| Crystal | System | Theory | Remark | Formation energy at the most stable site in charge state 0 [eV] |
|---|---|---|---|---|
| an O vacancy in amorphous InGaZnO4 (cooled at 3 K/ps) | 168-atom sample no. 1, Fermi level at the conduction band minimum, against ½O2 | HSE06 | a learned potential made the glass; not checked against measurements | 2.67 |